DFT results

compound & symmetry & measured & functional & remark & result \\
\hline
VRb$_2$F$_4$ & I4/mmm, No. 139 & - & r²SCAN+U & - & largest atomic magnetic moment 2.27 μB; volume magnetization μ$_{0M}$ 0.00 T; min(E$_{non}$-FM) − E$_{FM}$ -22 meV per magnetic atom \\
CuLaOSe & P4/nmm, No. 129 & band gap = 2.8 eV (ZrCuSiAs type) & DFT-HSE06 & - & theoretical band gap 2.68 eV \\
Eu$_2$O$_6$S & C2/c, No. 15 & - & DFT-r2SCAN & the magnetic order is undecided & magnetic moment 1.33 μ_B/atom \\
Pd2CdTl & P4/mmm & - & DFT-r2SCAN & - & V/N 17.8 Å³/atom \\